Relaxed structures from a DFT study of RuH2(PF3)2 adsorbed on Al/Ru-terminated RuAl(110)

They can include metastable forms and reference structures, such as a clean host or a free molecule. Learned potentials proposed many of the starting structures, and made any amorphous part.

A slab (Al32F6H2P2Ru33), relaxed in rev-vdW-DF2 with the first 32 atoms held:
75
Lattice="10.3674 0 0 -3.4558 9.7744 0 0 0 25" pbc="T T F"
Ru 0.864 1.222 6
Al 3.456 1.222 6
Ru 6.048 1.222 6
Al 8.639 1.222 6
Al 0 3.665 6
Ru 2.592 3.665 6
Al 5.184 3.665 6
Ru 7.776 3.665 6
Ru -0.864 6.109 6
Al 1.728 6.109 6
Ru 4.32 6.109 6
Al 6.912 6.109 6
Al -1.728 8.553 6
Ru 0.864 8.553 6
Al 3.456 8.553 6
Ru 6.048 8.553 6
Al 0 0 8.116
Ru 2.592 0 8.116
Al 5.184 0 8.116
Ru 7.776 0 8.116
Ru -0.864 2.444 8.116
Al 1.728 2.444 8.116
Ru 4.32 2.444 8.116
Al 6.912 2.444 8.116
Al -1.728 4.887 8.116
Ru 0.864 4.887 8.116
Al 3.456 4.887 8.116
Ru 6.048 4.887 8.116
Ru -2.592 7.331 8.116
Al 0 7.331 8.116
Ru 2.592 7.331 8.116
Al 5.184 7.331 8.116
Ru 0.85 1.225 10.202
Al 3.444 1.207 10.209
Ru 6.035 1.23 10.206
Al 8.627 1.213 10.203
Al 0.021 3.679 10.239
Ru 2.607 3.657 10.224
Al 5.198 3.688 10.22
Ru 7.784 3.654 10.199
Ru -0.859 6.109 10.238
Al 1.722 6.089 10.24
Ru 4.312 6.124 10.203
Al 6.911 6.114 10.227
Ru 0.873 8.544 10.212
Al -1.733 8.552 10.224
Al 3.459 8.569 10.205
Ru 6.046 8.555 10.196
Ru 2.593 0.017 12.303
Ru 7.769 0.012 12.301
Al 1.727 2.439 12.312
Ru 4.349 2.421 12.28
Ru 9.508 2.361 12.29
Al 6.917 2.452 12.333
Al -1.687 4.775 12.28
Al 3.483 4.886 12.305
Ru 6.053 4.901 12.329
Al 0.075 7.329 12.338
Al 5.214 7.349 12.311
Ru 2.655 7.36 12.288
Al 6.915 9.734 12.315
Al 1.728 9.766 12.339
Ru -2.597 7.347 12.357
Ru 0.894 4.889 12.542
H 7.717 5.871 13.614
H -1.343 7.692 13.755
Ru -1.098 6.122 14.348
P 1.36 4.674 14.639
F 2.133 3.444 15.295
F 2.132 5.799 15.457
F 0.103 4.589 15.709
P -2.375 6.899 15.948
F 6.439 6.606 15.953
F -2.464 8.455 16.203
F -2.063 6.448 17.43

A slab (Al32F6H2P2Ru33), relaxed in rev-vdW-DF2 with the first 32 atoms held:
75
Lattice="10.3674 0 0 -3.4558 9.7744 0 0 0 25" pbc="T T F"
Ru 0.864 1.222 6
Al 3.456 1.222 6
Ru 6.048 1.222 6
Al 8.639 1.222 6
Al 0 3.665 6
Ru 2.592 3.665 6
Al 5.184 3.665 6
Ru 7.776 3.665 6
Ru -0.864 6.109 6
Al 1.728 6.109 6
Ru 4.32 6.109 6
Al 6.912 6.109 6
Al -1.728 8.553 6
Ru 0.864 8.553 6
Al 3.456 8.553 6
Ru 6.048 8.553 6
Al 0 0 8.116
Ru 2.592 0 8.116
Al 5.184 0 8.116
Ru 7.776 0 8.116
Ru -0.864 2.444 8.116
Al 1.728 2.444 8.116
Ru 4.32 2.444 8.116
Al 6.912 2.444 8.116
Al -1.728 4.887 8.116
Ru 0.864 4.887 8.116
Al 3.456 4.887 8.116
Ru 6.048 4.887 8.116
Ru -2.592 7.331 8.116
Al 0 7.331 8.116
Ru 2.592 7.331 8.116
Al 5.184 7.331 8.116
Ru 0.874 1.224 10.206
Al 3.467 1.214 10.199
Ru 6.067 1.211 10.233
Al 8.656 1.247 10.175
Al -0.001 3.666 10.215
Ru 2.593 3.655 10.206
Al 5.184 3.665 10.218
Ru 7.773 3.676 10.208
Ru -0.876 6.108 10.208
Al 1.709 6.085 10.175
Ru 4.299 6.117 10.23
Al 6.899 6.118 10.203
Ru 0.88 8.539 10.232
Al -1.727 8.553 10.218
Ru 6.033 8.569 10.23
Al 3.456 8.553 10.263
Ru 2.615 0.035 12.299
Ru 4.295 2.411 12.298
Ru 9.493 2.43 12.298
Al 1.697 2.467 12.344
Al 6.876 2.49 12.334
Al 3.491 4.834 12.328
Al -1.697 4.865 12.348
Ru 0.873 4.902 12.298
Ru 6.075 4.911 12.303
Al -0.056 7.349 12.332
Ru 7.762 7.297 12.302
Al 5.155 7.351 12.335
Al -3.394 9.76 12.327
Ru 7.859 0.118 12.369
Ru 2.507 7.213 12.367
Al 1.77 9.744 12.356
H 7.932 0.186 14.265
H 2.528 7.074 14.256
Ru 3.53 8.5 14.359
F 4.45 0.299 15.627
F 5.117 6.019 15.723
P 4.929 7.59 15.748
F 6.461 7.975 15.656
P 2.309 9.272 15.995
F 6.366 0.536 17.016
F 1.669 8.285 17.044
F 4.777 7.75 17.313

A slab (Al32F6H2P2Ru33), relaxed in rev-vdW-DF2 with the first 32 atoms held:
75
Lattice="10.3674 0 0 -3.4558 9.7744 0 0 0 25" pbc="T T F"
Ru 0.864 1.222 6
Al 3.456 1.222 6
Ru 6.048 1.222 6
Al 8.639 1.222 6
Al 0 3.665 6
Ru 2.592 3.665 6
Al 5.184 3.665 6
Ru 7.776 3.665 6
Ru -0.864 6.109 6
Al 1.728 6.109 6
Ru 4.32 6.109 6
Al 6.912 6.109 6
Al -1.728 8.553 6
Ru 0.864 8.553 6
Al 3.456 8.553 6
Ru 6.048 8.553 6
Al 0 0 8.116
Ru 2.592 0 8.116
Al 5.184 0 8.116
Ru 7.776 0 8.116
Ru -0.864 2.444 8.116
Al 1.728 2.444 8.116
Ru 4.32 2.444 8.116
Al 6.912 2.444 8.116
Al -1.728 4.887 8.116
Ru 0.864 4.887 8.116
Al 3.456 4.887 8.116
Ru 6.048 4.887 8.116
Ru -2.592 7.331 8.116
Al 0 7.331 8.116
Ru 2.592 7.331 8.116
Al 5.184 7.331 8.116
Ru 0.86 1.216 10.21
Al 3.457 1.23 10.217
Ru 6.044 1.221 10.206
Al 8.635 1.218 10.21
Al 0.007 3.669 10.216
Ru 2.59 3.664 10.204
Al 5.194 3.672 10.235
Ru 7.782 3.663 10.2
Ru -0.864 6.105 10.206
Al 1.73 6.121 10.234
Ru 4.32 6.109 10.228
Al 6.914 6.098 10.231
Al -1.73 8.547 10.21
Ru 0.859 8.559 10.2
Al 3.444 8.551 10.231
Ru 6.05 8.556 10.208
Ru 2.571 0.006 12.29
Ru 7.766 0.039 12.307
Ru -0.851 2.426 12.291
Al 1.732 2.45 12.328
Ru 4.353 2.412 12.313
Al 6.929 2.473 12.303
Al 3.407 4.819 12.308
Ru 0.823 4.908 12.313
Al 8.631 4.872 12.314
Ru -2.551 7.336 12.308
Al 0.022 7.357 12.303
Al 5.207 7.363 12.284
Al 1.715 9.762 12.314
Al 6.903 9.763 12.35
Ru 6.077 4.928 12.395
Ru 2.621 7.373 12.395
H 5.909 6.109 13.725
H 3.792 7.609 13.724
Ru 4.159 5.883 14.344
F 4.407 2.689 15.104
F 1.067 5.059 15.117
P 4.92 4.164 15.48
P 2.287 6.036 15.483
F 1.442 7.378 15.549
F 6.465 3.813 15.554
F 4.629 4.04 17.029
F 2.271 5.733 17.034

A slab (Al32F6H2P2Ru33), relaxed in rev-vdW-DF2 with the first 32 atoms held:
75
Lattice="10.3674 0 0 -3.4558 9.7744 0 0 0 25" pbc="T T F"
Ru 0.864 1.222 6
Al 3.456 1.222 6
Ru 6.048 1.222 6
Al 8.639 1.222 6
Al 0 3.665 6
Ru 2.592 3.665 6
Al 5.184 3.665 6
Ru 7.776 3.665 6
Ru -0.864 6.109 6
Al 1.728 6.109 6
Ru 4.32 6.109 6
Al 6.912 6.109 6
Al -1.728 8.553 6
Ru 0.864 8.553 6
Al 3.456 8.553 6
Ru 6.048 8.553 6
Al 0 0 8.116
Ru 2.592 0 8.116
Al 5.184 0 8.116
Ru 7.776 0 8.116
Ru -0.864 2.444 8.116
Al 1.728 2.444 8.116
Ru 4.32 2.444 8.116
Al 6.912 2.444 8.116
Al -1.728 4.887 8.116
Ru 0.864 4.887 8.116
Al 3.456 4.887 8.116
Ru 6.048 4.887 8.116
Ru -2.592 7.331 8.116
Al 0 7.331 8.116
Ru 2.592 7.331 8.116
Al 5.184 7.331 8.116
Ru 0.843 1.23 10.231
Al 3.443 1.23 10.202
Ru 6.035 1.221 10.207
Al 8.619 1.198 10.174
Ru 2.577 3.68 10.232
Al 5.184 3.666 10.218
Ru 7.792 3.652 10.232
Ru -0.844 6.099 10.232
Al 1.747 6.133 10.175
Ru 4.331 6.111 10.206
Al 6.923 6.101 10.199
Ru 6.049 8.543 10.207
Al -1.728 8.553 10.217
Ru 0.862 8.562 10.207
Al 3.455 8.553 10.215
Al 0 3.666 10.262
Ru 2.618 0.024 12.301
Ru 7.784 0.015 12.297
Ru 4.304 2.409 12.302
Al 1.696 2.463 12.344
Al 6.853 2.46 12.328
Al 3.516 4.875 12.326
Ru 6.069 4.924 12.301
Ru 2.583 7.317 12.298
Ru 7.751 7.301 12.298
Al -0.035 7.378 12.334
Al 5.154 7.355 12.345
Al -3.42 9.724 12.331
Al 1.758 9.751 12.347
Ru 9.417 2.327 12.364
Al -1.688 4.86 12.354
Ru 0.948 5.003 12.367
H 9.498 2.145 14.246
H 0.919 5.136 14.263
Ru 0.043 3.631 14.356
F 3.039 3.204 15.55
F 7.574 4.65 15.568
P 1.504 2.906 15.797
F 1.636 1.35 16.031
P -1.312 4.245 15.953
F -0.975 5.505 16.838
F 8.699 3.249 17.122
F 1.46 3.345 17.313

A slab (Al32F6H2P2Ru33), relaxed in rev-vdW-DF2 with the first 32 atoms held:
75
Lattice="10.3674 0 0 -3.4558 9.7744 0 0 0 25" pbc="T T F"
Ru 0.864 1.222 6
Al 3.456 1.222 6
Ru 6.048 1.222 6
Al 8.639 1.222 6
Al 0 3.665 6
Ru 2.592 3.665 6
Al 5.184 3.665 6
Ru 7.776 3.665 6
Ru -0.864 6.109 6
Al 1.728 6.109 6
Ru 4.32 6.109 6
Al 6.912 6.109 6
Al -1.728 8.553 6
Ru 0.864 8.553 6
Al 3.456 8.553 6
Ru 6.048 8.553 6
Al 0 0 8.116
Ru 2.592 0 8.116
Al 5.184 0 8.116
Ru 7.776 0 8.116
Ru -0.864 2.444 8.116
Al 1.728 2.444 8.116
Ru 4.32 2.444 8.116
Al 6.912 2.444 8.116
Al -1.728 4.887 8.116
Ru 0.864 4.887 8.116
Al 3.456 4.887 8.116
Ru 6.048 4.887 8.116
Ru -2.592 7.331 8.116
Al 0 7.331 8.116
Ru 2.592 7.331 8.116
Al 5.184 7.331 8.116
Ru 0.864 1.234 10.206
Al 3.457 1.209 10.21
Ru 6.038 1.232 10.206
Al 8.621 1.206 10.228
Al 0.009 3.673 10.215
Ru 2.607 3.656 10.208
Al 5.192 3.676 10.203
Ru 7.785 3.662 10.214
Ru -0.866 6.108 10.201
Al 1.72 6.087 10.206
Ru 4.306 6.115 10.204
Al 6.912 6.106 10.222
Al -1.723 8.549 10.232
Ru 0.872 8.539 10.227
Ru 6.048 8.548 10.229
Al 3.466 8.583 10.228
Al 5.207 0.022 12.329
Al 0.096 0.057 12.279
Al 1.727 2.438 12.337
Al 6.897 2.414 12.328
Ru 4.323 2.475 12.283
Ru 9.473 2.481 12.289
Ru 6.056 4.848 12.304
Al -1.727 4.919 12.34
Ru 0.869 4.883 12.314
Al 3.453 4.888 12.336
Al 5.153 7.244 12.325
Al -0.055 7.321 12.327
Ru 2.548 7.318 12.266
Ru 7.699 7.329 12.338
Ru 7.775 0.001 12.394
Ru -0.813 9.773 12.452
H 9.18 0.419 13.822
H 4.47 8.419 13.847
Ru 6.07 8.612 14.271
P -0.981 9.687 14.609
F -2.117 8.69 15.295
F 2.083 1.164 15.507
F 0.191 9.166 15.544
F 7.372 0.504 16.081
P 5.088 9.222 16.149
F 4.337 8.132 17.014
F 9.379 0.118 17.311

A slab (Al32F6H2P2Ru33), relaxed in rev-vdW-DF2 with the first 32 atoms held:
75
Lattice="10.3674 0 0 -3.4558 9.7744 0 0 0 25" pbc="T T F"
Ru 0.864 1.222 6
Al 3.456 1.222 6
Ru 6.048 1.222 6
Al 8.639 1.222 6
Al 0 3.665 6
Ru 2.592 3.665 6
Al 5.184 3.665 6
Ru 7.776 3.665 6
Ru -0.864 6.109 6
Al 1.728 6.109 6
Ru 4.32 6.109 6
Al 6.912 6.109 6
Al -1.728 8.553 6
Ru 0.864 8.553 6
Al 3.456 8.553 6
Ru 6.048 8.553 6
Al 0 0 8.116
Ru 2.592 0 8.116
Al 5.184 0 8.116
Ru 7.776 0 8.116
Ru -0.864 2.444 8.116
Al 1.728 2.444 8.116
Ru 4.32 2.444 8.116
Al 6.912 2.444 8.116
Al -1.728 4.887 8.116
Ru 0.864 4.887 8.116
Al 3.456 4.887 8.116
Ru 6.048 4.887 8.116
Ru -2.592 7.331 8.116
Al 0 7.331 8.116
Ru 2.592 7.331 8.116
Al 5.184 7.331 8.116
Ru 0.836 1.242 10.244
Al 3.434 1.21 10.22
Ru 6.024 1.234 10.22
Al 8.607 1.187 10.195
Al 0.024 3.708 10.236
Ru 2.594 3.669 10.231
Al 5.196 3.684 10.204
Ru 7.798 3.658 10.217
Ru -0.873 6.116 10.221
Al 1.717 6.106 10.182
Ru 4.313 6.122 10.198
Al 6.905 6.096 10.199
Ru 0.869 8.55 10.218
Ru 6.058 8.536 10.211
Al -1.723 8.566 10.22
Al 3.458 8.568 10.222
Al 1.82 2.4 12.344
Ru 4.411 2.414 12.272
Ru 9.497 2.442 12.311
Al -1.714 4.897 12.327
Al 3.517 4.856 12.295
Ru 6.077 4.895 12.295
Al -0.038 7.323 12.337
Ru 2.571 7.261 12.275
Al 5.141 7.337 12.35
Ru 7.728 7.302 12.284
Al -3.444 9.769 12.339
Ru 4.324 9.768 12.316
Al 6.957 2.448 12.359
Ru 0.897 4.919 12.438
Al 1.749 9.71 12.364
Ru -0.838 9.743 12.456
H -0.842 2.401 14.028
H 0.151 4.846 14.159
Ru 0.729 3.298 14.407
P 2.423 0.148 14.606
F 1.233 1.075 15.293
F 3.832 4.117 15.349
F 3.574 0.774 15.506
F -1.33 8.674 15.539
P 2.277 4.213 15.676
F 2.248 5.765 15.978
F 2.367 3.698 17.171
